{"formula": "Co solute at the Rh Σ5(210)[001] STGB (fcc)", "case": "taking the place of rhodium atoms, 3.1 solute atoms per square nanometre", "xc": "LDA", "m_Co, magnetic moment of the Co solute [μ_B]": 1.47}
{"formula": "InGaZnO4 quenched into the amorphous state at 3 K ps⁻¹", "case": "O atom (neighbours Zn at 1.92 Å (which has 4 O), Zn at 1.95 Å (5 O), In at 2.33 Å (5 O)), pristine structure from quench run 2, 1 eV line broadening, absolute energy scale set by the measured peak of ZnO", "xc": "r²SCAN with a full core hole", "remark": "such values missed their lab check; a learned potential made the glass", "E_onset (O K-edge, σ = 0.25 Mb) [eV]": 531.18, "centroid energy of the O K-edge absorption spectrum between 528 and 548 eV [eV]": 538.51, "photon energy of the 1st of 3 absorption maxima at the oxygen K edge [eV]": 532.9, "hν at the 2nd of 3 O K-edge absorption maxima [eV]": 539.0, "energy of the 3rd of 3 absorption maxima at the oxygen K edge [eV]": 543.8}
{"formula": "am-HfO2 with a surface OH concentration of 6.7 per nm²", "case": "As atom (bonded to 3 H, and to Hf of the surface) of intact adsorbed AsH3, at a coverage of 0.84/nm²", "xc": "r²SCAN+rVV10", "remark": "one small patch, and a learned potential made the glass", "As-H bond distance [Å]": 1.51, "length of the As-Hf bond to the substrate [Å]": 3.15, "height z (z = 0 at the top heavy atom of the adsorbate-free surface) [Å]": -1.0}
{"formula": "monolayer In2Se3 with the α-In2Se3-type structure", "case": "biaxial strain ε = +2%, relaxation started from a polar configuration, tetrahedrally coordinated metal below and octahedrally coordinated metal above", "xc": "HSE06 on r²SCAN+rVV10 geometries", "remark": "not checked against measurements", "calculated band gap [eV]": 1.47}
{"formula": "Au", "sg": "Fm-3m", "case": "Mn on Au's site", "xc": "PBEsol", "on-site magnetic moment of the solute [μ_B]": 4.0, "difference in total spin moment between the defective and perfect supercells, M(defect) − M(perfect) [μ_B]": 4.4}
{"formula": "Al3Sc (221) surface", "case": "L12 structure, unreconstructed, vicinal to (111), lowest-energy edge termination in PBEsol at midway chemical potentials, whose least coordinated atom is Sc with 7 neighbours, with 0.33 more Sc atoms per period than the crystal and its terraces would have", "xc": "RPBE on rescaled PBEsol geometries", "remark": "not checked against measurements", "WF [eV]": 3.81}
{"formula": "dissociative (e,2e) reaction of gas-phase NiO(OH) leading to neutral Ni(OH) and the O⁺ ion", "xc": "CCSD(T)//ωB97X-D3(BJ)", "remark": "not checked against measurements; spin-contaminated", "thermodynamic threshold energy at 0 K [eV]": 17.43}
{"formula": "a single Ag adatom at a close-packed step of Cu(100)", "xc": "r²SCAN+rVV10", "remark": "this method missed its lab check on barriers", "upper-terrace diffusion barrier (hopping) [eV]": 0.436, "hopping activation energy along the base of the step [eV]": 0.256, "hopping barrier for interlayer transport down the step, measured from the upper-edge site [eV]": 0.701, "E_ES (hopping), descent saddle relative to terrace saddle [eV]": 0.339, "step-descent barrier by exchange, from the upper step edge [eV]": 0.745, "saddle-point energy for step descent by exchange relative to the terrace-diffusion saddle point [eV]": 0.382}